Calculated properties

HSE06 on r2SCAN geometries run on amorphous InGaZnO4, O atom (bonded to 2 Ga and 1 Zn; 3.78 Å from the defect) at interstitial H (charge -1; as a hydroxyl; nearest metals Zn at 2.3 Å, In at 2.4 Å, Zn at 2.4 Å, Zn at 2.5 Å and Zn at 2.8 Å) (remark: such values missed their lab check; a learned potential made the glass; it may ionize in a larger cell; metals trap two of the electrons, and in HSE06 such forms are almost never as stable as charge +1; includes a lasting rearrangement of the glass) finished: ¹⁷O C_Q = 4.32 MHz